r2SCAN+U gives a (31-1)-oriented monoclinic Ca2V3O8 surface [C2/m] (outermost layer 2 O, subsurface VO) a surface energy of 0.7 J/m2. r²SCAN gives the (001) surface of Pd3Ge [Cmcm] (ending in Pd over PdGe) an outer atoms move out from slab middle (Pd) of -0.18 Å.